DFT results

Crystal & Space group & Method & Remark & Result \\
\hline
Hf$_3$Sn & P6$_3$/mmc & LAK & doubtful: it includes the strain energy of another functional's geometry & enthalpy of formation -0.1 eV per atom \\
TaSn2S2Se4 & Cm & r2SCAN+D3(BJ) & - & calculated bandgap energy 0.0 eV \\
YAl$_2$Ga$_6$ & P6/mmm & r2SCAN-L & doubtful: the k-mesh, or the interpolation on it, may be too coarse & DOS near E$_F$ (about ±0.2 eV) 0.351 states/eV per atom \\
Ti2Al3Ir3 & R-3m & BEEF-vdW & - & DOS near E$_F$ (about ±0.4 eV) 0.498 states/eV per atom \\
K$_2$AgYb$_3$S$_6$ & C2/m & HSE06 & - & mean atomic volume 24 Å^3/atom \\
Tl$_2$Sc$_2$As$_2$O & I4/mmm & r²SCAN & doubtful: it includes the strain energy of another functional's geometry & enthalpy of formation -1.4 eV per atom \\
B$_7$As$_3$Sb$_4$ & R3 & mTASK & - & m$_h$* (harmonic average over directions) 0.182 m₀ \\
Ce$_2$Au$_2$O$_2$TeS & Imma & SOGGA & - & calculated bandgap energy 0.0 eV \\